First-principles data

1. Cu₂O(100) with a bridging OH density of 5.6 nm⁻², as a model of the native oxide on Cu, reaction CoCp(CO)2 → Co(C5H5)(CO)* + CO (CoCp(CO)2 = dicarbonyl(cyclopentadienyl)cobalt), 1.43 nm² surface unit cell: r2SCAN+rVV10 (remark: a structure isn't fully relaxed) Co–O bond length of the newly formed bond in the product 2.01 angstrom
2. methylated amorphous SiO₂ with 2.8 Si-CH₃/nm² and 1.4 OH/nm² (model of SiOCH), reaction O-H* + CoCp(CO)2 → O-Co(CO)2* + CpH (CoCp(CO)2 = dicarbonyl(cyclopentadienyl)cobalt), 1.45 nm² surface unit cell: r2SCAN+rVV10 (remark: a structure isn't fully relaxed; one patch of a glass that a learned potential made; the slab may have a lower form) Co–O bond length of the newly formed bond in the product 1.73 angstrom